Within DFT-PBEsol, Nb4Al2CN (space group No. 164) is found to have a calculated band gap of 0.0 eV. Within DFT-PBE, L1₁-ordered PtCu (under biaxial strain of +2% in the (0001) plane) is found to have a mean Fermi velocity of 6.509 10⁵ m/s.